Simulation summary

Formula & Case & Theory & Remark & Shortest N–W distance between the molecule and the surface (N in the molecule, W in the surface) [Å] & Bader charge of the adsorbate [e] \\
\hline
clean (110) facet of W & NH3 adsorbed on a full inhibitor layer of (dimethylamino)trimethylsilane (bound by SiMe3(NMe2) → SiC5H14N* + ½ H2; 2.0 per nm²), cell footprint 1.48 nm² & r²SCAN+rVV10 & includes a rearrangement of the surface & 2.29 & 0.03 \\